Calculated properties

When Ag2CdZrS4 (I-42m) is calculated with r²SCAN, the E_f is -0.87 eV/atom.
When CaCuGa2Si (Imm2) is calculated with GGA-PBEsol, the E_f is -0.40 eV/atom.
When Ga4PAsSb2 (Amm2) is calculated with GGA-PBEsol, the E_f is -0.19 eV/atom.
When Ag2CuIn intermetallic (P4/mmm) is calculated with r²SCAN, the E_f is 0.04 eV/atom.
When Zn2Cd3S3Te2 (C2) is calculated with GGA-PBEsol, the E_f is -0.55 eV/atom.
When CsCl-type RuSi is calculated with r²SCAN, the E_f is -0.65 eV/atom. In experiments on RuSi (phase not stated), the formation enthalpy is -84.5 kJ/mol (298 K).
When CdZnI3Br (P1) is calculated with rVV10, the E_f is -0.91 eV/atom.
We ran LDA on lithium tin chloride (LiSn2Cl5) (P1) (remark: doubtful: it includes the strain energy of another functional's geometry) and found that its E_f is -1.34 eV/atom.
We ran optPBE-vdW on CaLaAuCu intermetallic (P3m1) and found that its E_f is -0.42 eV/atom.
We ran MACE-MPA-0 (machine-learned potential) on Sc2TiZnC (P4/mmm) and found that its E_f is -0.44 eV/atom.
When LuAg2 intermetallic (I4/mmm) is calculated with r²SCAN, the E_f is -0.32 eV/atom.
When rubidium thallium indium selenide (RbTlIn2Se2) (P-1) is calculated with AM05 (remark: doubtful: it includes the strain energy of another functional's geometry), the E_f is -0.54 eV/atom.
We ran GGA-PBEsol on Ca4Zn3HgAs4 (P1) and found that its E_f is -0.75 eV/atom.
When strontium gold antimonide (Sr2AuSb) (Fm-3m) is calculated with AM05, the E_f is -0.87 eV/atom.
We ran r²SCAN on ordered Mg0.5Hg0.5Te (Pmn21) and found that its E_f is -0.62 eV/atom.
We ran LDA on rubidium silver aluminum fluoride (RbAgAlF6) (C2) and found that its E_f is -2.82 eV/atom.
When Nb2Ni intermetallic (P63/mmc) is calculated with MACE-MPA-0 (machine-learned potential), the E_f is -0.07 eV/atom.
We ran GAM on beryllium oxide (BeO) (P63/m) and found that its E_f is -2.09 eV/atom. In experiments on BeO (bromellite, P63mc), the formation enthalpy is -609.4 kJ/mol (298.15 K).
When Ag2Al (P21/m) is calculated with N12, the E_f is -0.05 eV/atom.
When Cs3ClBr2 (P-3m1) is calculated with GGA-PBEsol, the E_f is -1.94 eV/atom.
When potassium calcium phosphide (KCaP) (P4/nmm) is calculated with LDA (remark: doubtful: it includes the strain energy of another functional's geometry), the E_f is -0.68 eV/atom.
We ran vdW-DF3-opt2 on silver mercury indium selenide (AgHg2InSe4) (I-42m) (remark: doubtful: it includes the strain energy of another functional's geometry) and found that its E_f is -0.25 eV/atom.
We ran GGA-PBEsol on Mn2PtGe (P4/mmm) and found that its E_f is -0.22 eV/atom.
We ran r²SCAN on Rb2AsI5 (I4mm) and found that its E_f is -1.11 eV/atom.